Computed values

formula; case; functional; remark; free-surface segregation energy from a substitutional site in bulk Ru (negative if bound) (solute on the Ru fracture surface) [eV]
tantalum at the coincidence-lattice interface between Ru(0001) and the N-terminated (0001) face of WC-type TaN; one solute per 1.01 nm² of interface, lattice-matched at 16:13 surface cells with a 13.9° twist, mismatch strain of 2.2% and 2.2% taken up by TaN; r2SCAN meta-GGA; "not checked against measurements; an idealized interface, with no sites tried inside the TaN; the fracture surfaces are metastable"; -0.49